Calculated properties

Compound & Space group & System & Functional & Result \\
\hline
rhombohedral Li$_{2}$ZrWO$_{6}$ & #146 & - & vdW-DF-cx & mean atomic volume 10.9 Å^3/atom \\
Mg3ZnSeTe3 & R3m & - & PET-MAD-S 1.6 (machine-learned potential) & Voigt–Reuss–Hill shear modulus 15.01 GPa; Hill-averaged Young's modulus 40.05 GPa; C11 66.02 GPa; C12 29.32 GPa; C13 25.17 GPa; C33 72.02 GPa \\
orthorhombic AuCu$_{3}$Sn$_{4}$ & #51 & +1% isotropic strain within the (001) plane & DFT-r2SCAN & average DOS within approximately ±0.4 eV of the Fermi level 0.327 states/eV per atom; elastic strain energy 1.448 meV atom⁻¹; avg. in-plane stress (+ = tension) 1.322 GPa \\
trigonal InBN$_{2}$ & #156 & - & DFT-PBEsol & mean atomic volume 10.4 Å^3/atom \\